First-principles data

DFT (LDA) predicts that orthorhombic TaNbN2 (Pmm2) has a formation energy of -1.58 eV per atom.